Calculated properties

DFT-r2SCAN gives Nb5Ga3 (I4/mcm, No. 140) an rms group velocity of electrons at the Fermi energy of 3.04 10⁵ m/s, an intraband plasma frequency for a-axis polarisation of 2.00 eV, an ωp (E ∥ b) of 2.00 eV and a c-axis plasma energy ħω_p of 3.75 eV. DFT-r2SCAN predicts that Hf8C3N4 (C2/m, No. 12) has an rms group velocity of electrons at the Fermi energy of 6.39 10⁵ m/s, an intraband plasma frequency for a-axis polarisation of 4.01 eV, an ωp (E ∥ b) of 3.82 eV and a c-axis plasma energy ħω_p of 3.70 eV.